Calculated properties

| compound | space group | case | method | surface ionization potential (IP) [eV] |
|---|---|---|---|---|
| Sr3V2O3S4 | P63 | (12-30) facet, terminated by Sr (out of Sr2O), with O, S, O (out of OS), S (out of OS), VS, SrO (out of Sr2O) and S beneath, from the bulk band edges | HSE | 4.49 |